DFT results

compound	space group	theory	remark	energy relative to the rutile structure [meV/atom]
Ge1 O2	No. 87	rigid-ion Morse (force field)	doubtful: it includes the strain energy of another functional's geometry	297.2